[r2SCAN meta-GGA] Mn2SbTe in P-6m2: density = 6.36 g cm⁻³, E_compound − E_competing phases = 106 meV per atom, cohesive energy = 3.13 eV per atom, density of states at the Fermi level = 0.31 per eV per atom
[r2SCAN meta-GGA] Ni5ZnTe2 in I4/mmm (remark: the magnetic order is undecided): net magnetic moment μ = 0.0 μB per atom